Task: estimate the ωB97M-V/C-PCM//B3LYP-D4 result for the aqueous cleavage of the Si-O bond of Si(OH)2F-OSiH3 (a cluster model of SiO2) by acid hydrolysis with H3O⁺ (no further explicit waters, etchant at 1 mol/L, associative path) (remark: this method missed its lab check; with so few waters the separated reactants lie too high, so the etchant seems too reactive).
Answer: Gibbs energy barrier at 25 °C (largest rise from the reactants or any minimum reached first) 69.5 kJ/mol and log10 of the Eyring rate per bond in s⁻¹ (25 °C, 1 mol/L of etchant) 0.6

Task: estimate the ωB97M-V/SMD//B3LYP-D4 result for NH3-facilitated water attack on cluster-modeled SiO2 (Si(OH)2F-OSi(OH)3) with Si-O bond rupture in an aqueous medium (3 additional explicit H₂O, etchant at 1 mol L⁻¹, associative reaction path) (remark: this method missed its lab check).
Answer: Gibbs energy barrier at 25 °C (largest rise from the reactants or any minimum reached first) 42.1 kJ/mol, log10 of the Eyring rate per bond in s⁻¹ (25 °C, 1 mol/L of etchant) 5.4 and log10 of the second-order Eyring rate constant per bond in L mol⁻¹ s⁻¹ (25 °C, dilute limit) 6.1